DFT results

orthorhombic Cs2Zn3S4 (Ibam), neutral V_Cs, 36-atom host supercell
functional: r²SCAN+D4
theoretical width of the largest electronic gap close to EF: 3.488 eV
theoretical energy of the lowest unoccupied state relative to the highest occupied state: 0.000 eV

tetragonal zircon bismuth vanadium tetraoxide, Y_Bi, 1/6 substitution
functional: GGA-PBEsol
theoretical width of the largest electronic gap close to EF: 2.498 eV
theoretical energy of the lowest unoccupied state relative to the highest occupied state: 2.498 eV

pyrochlore Sc2Mn2O7, Y_Sc, 1/8 substitution
functional: HISS
theoretical width of the largest electronic gap close to EF: 3.425 eV
theoretical energy of the lowest unoccupied state relative to the highest occupied state: 3.425 eV
M_tot per cell: 24 μB
largest local spin magnetic moment μ_spin: 2.820 μB

tetragonal LiBaOH (P4/nmm), Na_Li, 1/8 substitution
functional: r²SCANh
theoretical width of the largest electronic gap close to EF: 3.294 eV
theoretical energy of the lowest unoccupied state relative to the highest occupied state: 3.294 eV

Cs2PbSbH (P21/m), Sn substituting for Sb, 1 in 8
functional: HISS
theoretical width of the largest electronic gap close to EF: 0.915 eV
theoretical energy of the lowest unoccupied state relative to the highest occupied state: 0.915 eV
M_tot per cell: 1 μB
largest local spin magnetic moment μ_spin: 0.377 μB

foordite tin niobate, Ta_Nb, 1/8 substitution
functional: DSH
theoretical width of the largest electronic gap close to EF: 2.981 eV
theoretical energy of the lowest unoccupied state relative to the highest occupied state: 2.981 eV
measured: undoped SnNb2O6 (C2/c): optical gap = 2.3 eV (powder, diffuse reflectance)

Cd2Zn3Te5 (R3m), neutral Zn-on-Te antisite (site 4 of 5), 40-atom cell
functional: HSE
theoretical width of the largest electronic gap close to EF: 0.395 eV
theoretical energy of the lowest unoccupied state relative to the highest occupied state: 0.000 eV
measured: Cd0.4Zn0.6Te (alloy, zincblende, F-43m): optical gap = 1.7 eV (film, direct, thermally evaporated, annealed at 400 C in Ar, UV-VIS-NIR spectroscopy)

LuBi2O4At (P4/mmm)
functional: DD-r²SCANH
theoretical width of the largest electronic gap close to EF: 1.639 eV
theoretical energy of the lowest unoccupied state relative to the highest occupied state: 1.639 eV

24R-carborundum (R3m), Se_C (site 7 of 8), dopant: Se, 3.12%
functional: HSEsol
theoretical width of the largest electronic gap close to EF: 0.666 eV
theoretical energy of the lowest unoccupied state relative to the highest occupied state: 0.666 eV
measured: undoped SiC (24R, R3m): band gap = 2.73 eV

tetragonal copper iron diselenide (CuFeSe2) (P-42m)
functional: HSE
theoretical width of the largest electronic gap close to EF: 1.321 eV
theoretical energy of the lowest unoccupied state relative to the highest occupied state: 1.321 eV
largest local spin magnetic moment μ_spin: 3.705 μB

SrAl2Se2Te2 (Cccm), neutral Sr vacancy, 28-atom cell
functional: HSE
remark: doubtful: the moment doesn't fit the electron count, so bands are partly filled on this k-mesh
theoretical width of the largest electronic gap close to EF: 2.426 eV
theoretical energy of the lowest unoccupied state relative to the highest occupied state: 0.000 eV
M_tot per cell: 1 μB
largest local spin magnetic moment μ_spin: 0.208 μB

rhombohedral calcium nitride bromide (Ca2NBr) (R-3m)
functional: TPSS
theoretical width of the largest electronic gap close to EF: 2.443 eV
theoretical energy of the lowest unoccupied state relative to the highest occupied state: 2.443 eV

Zn8STe7 (R3m), neutral Zn vacancy (site 8 of 8), 48-atom cell
functional: r²SCAN
theoretical width of the largest electronic gap close to EF: 1.081 eV
theoretical energy of the lowest unoccupied state relative to the highest occupied state: 0.000 eV

monoclinic ordered Ge0.4375Si0.5625 (Cm)
functional: DD-RSH-CAM
theoretical width of the largest electronic gap close to EF: 0.982 eV
theoretical energy of the lowest unoccupied state relative to the highest occupied state: 0.982 eV

tetragonal Ba4Hf3O10 (I4/mmm), Sr_Ba (9-fold site), 1/8 substitution
functional: HSE
theoretical width of the largest electronic gap close to EF: 5.157 eV
theoretical energy of the lowest unoccupied state relative to the highest occupied state: 5.157 eV

monoclinic La2Ni2O5 (C2/c), Cl_O (4-fold site), 1/20 substitution
functional: r²SCAN
theoretical width of the largest electronic gap close to EF: 0.478 eV
theoretical energy of the lowest unoccupied state relative to the highest occupied state: 0.000 eV